DFT results

| compound | space group | case | theory | result |
|---|---|---|---|---|
| FeB-type YNi | Pnma | (010) surface, 8.2 Å film | PBEsol | work function Φ 3.5 eV |
| rammelsbergite (nickel diarsenide) | Pnnm, orthorhombic | (100) slab, thickness t = 11.8 Å | PET-OMat-S (machine-learned potential) | surface energy γ 1.2 J m-2 |